When O interstitial in amorphous In-Zn-O (In:Zn = 1:1) is calculated with HSE06 (relaxed in HSE06) (remark: a learned potential made the glass; not checked against measurements, and a related check on crystals missed), the standard deviation over sites of the effective correlation energy U is 0.30 eV.